DFT results

compound; symmetry; system; theory; work function [eV]
Fe5Ni3(221) surface; Cmmm; FeNi-terminated, with Fe3Ni beneath; r²SCAN; 4.8
MnPt5(110) surface; C2/m; terminated by half a layer of Mn, with Pt beneath; r²SCAN; 4.7
L21 ScCu2In(100) surface; -; terminated by 2 Cu, with ScIn beneath; r²SCAN; 4.3
Fe5Si3(211) surface; Im-3m; terminated by half a layer of Fe2Si2, with Fe3Si beneath; r²SCAN; 4.7